{"compound": "Hg2Zn4SeSTe4", "space_group": "C2", "method": "revTPSS", "mean electron mass [electron masses]": 0.05}
{"compound": "silver iron vanadium oxide (AgFe4V3O12)", "space_group": "C2/m", "method": "PBE+U", "largest spin moment on one atom [μB]": 4.250}
{"compound": "Al3P2As", "space_group": "P3m1", "method": "r²SCAN", "hole mass (harmonic mean over directions) [m_e]": 0.335, "shear modulus (Hill average) [GPa]": 49.33, "Young's modulus (Hill average) [GPa]": 124.1, "elastic constant C11 [GPa]": 160.6, "elastic constant C12 [GPa]": 52.87}
{"compound": "Ba2Sb2O5", "space_group": "P21/c", "system": "(001) in-plane biaxial strain of -1%", "method": "r²SCAN", "energy relative to the unstrained cell [meV/atom]": 2.018, "mean in-plane stress, positive in tension [GPa]": -1.614}
{"compound": "sodium magnesium zinc arsenide (Na2MgZnAs2)", "space_group": "P-4m2", "system": "(001) in-plane biaxial strain of +1%", "method": "GGA-PBEsol", "strain normal to the (001) plane [%]": -0.577}
{"compound": "lead fluoride", "space_group": "Fm-3m", "method": "GGA-PBE", "lowest optical phonon at the zone centre (negative if imaginary) [cm⁻¹]": 99.11}
{"compound": "Ge2MnSe4", "system": "freestanding sheet", "method": "GGA-PBEsol", "remark": "doubtful", "work function [eV]": 5.22}
{"compound": "β-lithium antimonide", "system": "+2.4% equibiaxial strain in (111), other strain components zero", "method": "GGA-PBEsol", "mean electron mass [electron masses]": 0.36}
{"compound": "Cu2NBr", "space_group": "P-4m2", "method": "SevenNet-l3i5 (machine-learned potential)", "remark": "without LO-TO splitting", "top optical phonon [cm⁻¹]": 526}
{"compound": "PdNi3Ge2Si2", "space_group": "Pm", "method": "GGA-PBEsol", "volume [Å³ per atom]": 13.2}
{"compound": "VNb2TaC4", "space_group": "R3m", "system": "+0.5% uniaxial strain along [0001]", "method": "r²SCAN", "calculated band gap [eV]": 0.00}
{"compound": "Sn2Si3CGe4", "space_group": "Imm2", "method": "PET-OMAD-S (machine-learned potential)", "elastic Debye temperature [K]": 281.9}